Calculated properties

pre-reactive complex for the protonolysis reaction WO(CH3O)F3 + CH3OH → WO(CH3O)2F2 + HF in the gas phase, singlet by ωB97X-D3(BJ) → H-F distance (bond that the reaction forms) 2.34 Å, H-F Mayer bond order (bond that the reaction forms) 0.00